ScTiSnN in P-3m1 by HSE06 → calculated band gap 0.00 eV
RaLaFeO4 in I4mm by HSE06 → calculated band gap 3.58 eV
TlCuMn2Cl8 in P-3, No. 147 by HSE06 → calculated band gap 0.77 eV
Ba2Al2S5 in C2/c, No. 15 by HSE06 → calculated band gap 4.25 eV
C23H28NO3P in P1 by r2SCAN+rVV10 → calculated band gap 3.57 eV
LiSi2BO6 in Ibam by HSE06 → calculated band gap 7.23 eV
Li2BaPtCl8 in P-1 by HSE06 → calculated band gap 2.69 eV
NaMnNpBr6 in P-31c, No. 163 by r2SCAN+U+rVV10 → calculated band gap 1.92 eV
TlAuI2Br6 in P-1, No. 2 by r2SCAN+rVV10 → calculated band gap 0.88 eV
Rb2PbUSe4 in P2/m, No. 10 by HSE06 → calculated band gap 2.10 eV
FrIn(SeO4)2 in P-3, No. 147 by HSE06 → calculated band gap 4.97 eV
La3PdGa5O14 in P321 by GW (G0W0 from r2SCAN) → calculated band gap 4.04 eV
Ca3OTe2 in C2/c, No. 15 by HSE06 → calculated band gap 3.20 eV
Ba3Rh7Zn2 in R-3m, No. 166 by r2SCAN → calculated band gap 0.00 eV
CuZn4 in Cm, No. 8 by r2SCAN → calculated band gap 0.00 eV
Fr2TbAgBr6 in Fm-3m by HSE06 (remark: 4f levels left out) → calculated band gap 4.52 eV